Crystal; Symmetry; System; Method; DOS near EF (about ±0.2 eV) [states/eV per atom]; ⟨vF⟩ [10⁵ m/s]
L10 CuAu; P4/mmm; (001)-plane biaxial strain: +2%; GGA-PBE; 0.314; 11.45